DFT results

formula; space group; case; functional; remark; result
clean Ru(0001); -; "tricarbonyl(trimethylenemethane)ruthenium adsorbed on a full inhibitor layer of thiophene (bound by thiophene → C4H4S*; 2.5 per nm²), less one molecule per cell,, 1.57 nm² cell"; transition-state theory on optB88-vdW//r²SCAN+rVV10; "not checked against measurements; it binds more strongly between the inhibitors; with estimated vibrations"; "molecular desorption activation energy from the local Arrhenius slope at 250 °C 0.74 eV; log10 k_des (k_des in s⁻¹) for desorption of the intact molecule at 150 °C 8.7; log10 k_des (k_des in s⁻¹) for desorption of the intact molecule at 250 °C 10.4; log10 k_des (k_des in s⁻¹) for desorption of the intact molecule at 350 °C 11.6"
Li2MgIn; Fm-3m; -; r²SCAN + Boltzmann transport with electron-phonon scattering; this method missed its lab check; "resistivity due to electron-phonon scattering at 295 K 8.77 μΩ-cm; electron mean free path at 295 K, ρλ/ρph 13.3 nm"
amorphous Si₃N₄ surface with 4.3 NH₂ nm⁻² and 4.3 NH nm⁻²; -; "(cyclopentadienyl)trimethoxohafnium adsorbed on a full inhibitor layer of acetylacetone (enol) (bound by Hacac + NH2* → C5H7O2* + NH3; 3.4 per nm²), less one molecule per cell,, 1.16 nm² cell"; HSE06-D3(BJ)//r²SCAN+rVV10; "not checked against measurements; one patch of a glass that a learned potential made; the slab has a lower form"; adsorption energy of the intact molecule, negative when bound -0.71 eV
an isolated pair of neutral Li and Hf atoms; -; lowest electronic state found, positive if the Hf end is positive; scalar-relativistic r²SCAN; -; "μ at 1.5 Å separation 0.03 D; μ at 1.6 Å separation -0.28 D; μ at 1.8 Å separation -1.95 D; μ at 2 Å separation -2.11 D; μ at 2.2 Å separation -2.21 D; μ at 2.4 Å separation -2.38 D"